DFT results

## As3Cd2CsMg2 (space group Pmmm), In_Cd center, 1 in every 8 substituted
HSE06 results
calculated widest gap in the density of states around EF: 0.782 eV
calculated E_gap (HOMO-LUMO): 0.000 eV

## MoSe2Te4W2 (space group P3m1), V_Mo^0 center, 36-atom supercell, referenced to the pure elements
r2SCAN+rVV10 results
remark: doubtful
energy of formation: 3.10 eV

## Mg9Si5 (space group P63/m), Al substituting for Mg (11-fold site), 1 in 18
MS-PBEl results
remark: doubtful: it includes the strain energy of another functional's geometry
ΔE_sub: 0.95 eV

## Ca2O4V, (010)-oriented slab, approximately 14 Å thick, indexed in the ordered unit cell, with Sr on the outermost Ca sites
HSE06 results
total magnetic moment per atom: 0.14 Bohr magnetons per atom